At the r²SCAN+D4 level, a neutral vacant gold site (VAu) in CsAuCdSe₂ (C2/m) (30-atom cell, from the pure elements) (remark: doubtful: it includes the strain energy of another functional's geometry) shows a defect formation energy of 1.41 eV.